Computed values

Compound, Space group, System, Theory, Result
Pb2GeSi3C3Sn3, #8, -, DFT-r2SCAN, volume 21 Å³/atom
(110) NiCuAl2 surface, #123, 10.2 Å film, DFT-PBEsol, mean distance to the nearest neighbour 2.465 Å; distance between the film's outermost nuclei 8.342 Å; shortest distance between two atoms 2.383 Å